Q: What does DFT (PBEsol) give for an As substitutional on Ge (As_{Ge}) (site 3 of 9) in SiGe3 in #156 (on 1 of 36 sublattice sites)?
A: The lattice parameter a is 3.958 Å, the lattice parameter c is 19.51 Å, the average distance from the dopant site to its 4 nearest neighbors is 2.499 Å and the ΔV_atom/V_atom is 0.325 %.

Q: What does r2SCAN meta-GGA give for a (1 1 0) slab of zincblende magnesium selenide in #216 (film thickness 12.6 Å)?
A: The ionization energy is 6.50 eV.

Task: estimate the MACE-MPA-0+D3(BJ) (machine-learned potential) result for a neutral S vacancy (next to 1 Sn and 2 Zr) in ZrSn3S3Se5 in Pm (24-atom cell, from the pure elements).
Answer: ΔEf 2.36 eV

Q: What does DFT-LDA give for a (1 0 0) slab of CdZn2S2Se in #119 (film thickness 7.9 Å)?
A: The EA is 4.19 eV.

Q: What does MS2 give for an O substitutional on N (O_{N}) (4-fold site) in AlBN2 in #6 (on 1 of 16 sublattice sites) (remark: doubtful: it includes the strain energy of another functional's geometry)?
A: The substitutional energy is -1.17 eV.

Task: estimate the DFT-LDA result for Ti2AlCu in P4/mmm.
Answer: D(E) averaged from about 0.4 eV below to about 0.4 eV above EF 0.927 states/eV per atom

Q: What does HSEsol give for Sn2S3Se in #156 ((0001) biaxial strain, ε∥ = +1%)?
A: The calculated largest gap near EF is 1.359 eV and the calculated occupied-unoccupied gap is 1.359 eV.

Q: What does DFT (PBEsol) give for a (11-20) slab of Ge3SSeTe in #156 (film thickness 5.9 Å)?
A: The ionization energy is 4.67 eV.

Q: What does rSCAN give for C40 tantalum digermanide?
A: The D(E) averaged from about 0.2 eV below to about 0.2 eV above EF is 0.353 states/eV per atom.

Q: What does DFT (PBE) give for a (1 0 0) slab of zirconium monogermanide in #62 (film thickness 3.5 Å) (remark: doubtful: it includes the strain energy of another functional's geometry)?
A: The γ_surf is 1.95 J/m².

Task: estimate the DFT (PBE) result for a freestanding sheet of In2Ga2Te3Se (remark: doubtful).
Answer: ionization energy 5.29 eV

Task: estimate the SCAN result for Sr2Ba2IrRhO8 in #38.
Answer: magnetization M 0.15 μ_B/atom

Q: What does DFT (PBE) give for a (11-20) slab of In2AsSb in #156 (film thickness 4.5 Å)?
A: The γ_surf is 0.27 J/m².

Q: What does DFT (PBE) give for a sheet of In2SeS in P-3m1 (4 layers)?
A: The ionization energy is 5.62 eV.

Q: What does DFT-LDA give for neutral interstitial Sn (Sn_{i}) in Sn2SiGe3 in #156 (24-atom supercell, referenced to the pure elements)?
A: The ΔEf is 2.92 eV.

Q: What does DFT (PBE) give for the (001) surface of orthorhombic SrSnO3 in Pnma (8.7 Å film)?
A: The average distance from each atom to its closest neighbor is 2.139 Å, the film thickness (nucleus to nucleus) is 7.807 Å and the shortest interatomic distance is 1.967 Å.

Q: What does r2SCAN meta-GGA give for WMo2 intermetallic in #164?
A: The D(E) averaged from about 0.4 eV below to about 0.4 eV above EF is 0.544 states/eV per atom.

Q: What does DFT-LDA give for a (11-20) slab of cesium hexafluoroantimonate in #148 (film thickness 3.8 Å)?
A: The calculated direct band gap is 5.522 eV.

Q: What does DFT (PBEsol) give for the hafnium titanium oxide Hf3TiO8 in #42?
A: The cell volume per atom is 10.8 Å³/atom.

Task: estimate the DFT (PBEsol) result for a (010)-cut slab of cobalt copper silicide CoCuSi2 (approximately 11 Å thick, indexed in the ordered unit cell, with Au on the outermost Cu sites).
Answer: workfunction 4.33 eV

Task: estimate the DFT (PBEsol) result for a neutral S-on-W antisite (S_{W}) in a sheet of tungsten disulfide (36-atom supercell).
Answer: ionization energy 5.30 eV

Q: What does DFT (PBE) give for a (11-20) slab of CaTiO2Te in #156 (film thickness 7.3 Å)?
A: The ionization energy is 4.14 eV.

Task: estimate the optB88-vdW result for a (001)-cut slab of MgPt2Al intermetallic (approximately 10 Å thick, indexed in the ordered unit cell, with Zn on the outermost Mg sites).
Answer: calculated E_gap 0.00 eV

Q: What does PBE+D3(BJ) give for a freestanding sheet of HfSnTe3S in #6 (2 monolayers) (remark: doubtful)?
A: The workfunction is 5.31 eV.

Task: estimate the DFT (PBEsol) result for an Al substitutional on B (Al_{B}) in scandium rhodium boride ScRh3B in #166 (on 1 of 7 sublattice sites).
Answer: lattice parameter a 5.818 Å, lattice parameter c 7.147 Å, average distance from the dopant site to its 6 nearest neighbors 2.237 Å and ΔV_atom/V_atom 3.434 %

Q: What does r2SCAN+D3(BJ) give for a P substitutional on S (P_{S}) (site 3 of 3) in Hf2S3Se in #156 (on 1 of 12 sublattice sites) (remark: doubtful)?
A: The substitutional energy is 2.81 eV.

Q: What does MACE-MPA-0+D3(BJ) (machine-learned potential) give for Zr2N2O in #8?
A: The cell volume per atom is 12.3 Å³/atom.

Task: estimate the SevenNet-l3i5 (machine-learned potential) result for a C substitutional on N (C_{N}) in scandium indium nitride ScInN2 in #166 (on 1 of 14 sublattice sites).
Answer: substitutional energy 2.00 eV

Q: What does DFT (PBE) give for a (11-20) slab of WC-type niobium nitride (film thickness 5.9 Å)?
A: The D(E) averaged from about 0.2 eV below to about 0.2 eV above EF is 0.602 states/eV per atom.

Q: What does DFT (PBEsol) give for a (1 0 0) slab of hafnia in #137 (film thickness 8.9 Å)?
A: The average distance from each atom to its closest neighbor is 2.058 Å, the film thickness (nucleus to nucleus) is 7.280 Å and the shortest interatomic distance is 2.012 Å.

Task: estimate the DFT (PBEsol) result for the europium cadmium arsenide EuCd2As2 in #164.
Answer: largest single-site spin moment (m_max) 6.777 μB

Q: What does DFT (PBE) give for a (1 1 0) slab of iron cobalt boride Fe3CoB2 in #42 (film thickness 5.4 Å)?
A: The workfunction is 4.28 eV.